Computed values

crystal, space group, system, functional, remark, formation energy [eV]
Ga₄TeSe₃, "Pmn2₁, orthorhombic", "neutral Te vacancy, 32-atom cell, μi = μi(pure element)", rVV10, -, 1.99
BaIrNiAs₂, "I4̄m2, tetragonal", "neutral Ba vacancy, 25-atom cell, μi = μi(pure element)", OFR2, doubtful: it includes the strain energy of another functional's geometry, 2.67
TaNb₂Mo₂Si₁₀, "Fmmm, orthorhombic", "neutral Mo vacancy, 45-atom cell, μi = μi(pure element)", HSE, doubtful: it includes the strain energy of another functional's geometry, 5.29
In₃Al₂N₃As₂, "Cm, monoclinic", "neutral F interstitial defect, 30-atom cell, μi = μi(pure element)", OFR2, doubtful: it includes the strain energy of another functional's geometry, -2.62
K2B2Se7, P-1, "neutral B-on-Se antisite (site 3 of 4), 44-atom cell, from the pure elements", r²SCAN, -, 2.54
Pt₃SSe₂Te₃, "Cm, monoclinic", "neutral Se on the Te site (site 1 of 3), 27-atom cell, μi = μi(pure element)", PET-OMAD-S (machine-learned potential), doubtful: it includes the strain energy of another functional's geometry, -0.03
Pt₄Ag, "R3̄m, rhombohedral", "neutral Ag vacancy, supercell size: 35 atoms, chemical potential limit: Ag-rich", PET-OMat-S (machine-learned potential), -, 0.93
Cr₄AuGaC₂, "P6̄m2, hexagonal", "neutral Cr vacancy (site 2 of 2), 32-atom cell, μi = μi(pure element)", GGA-PBEsol, -, 1.57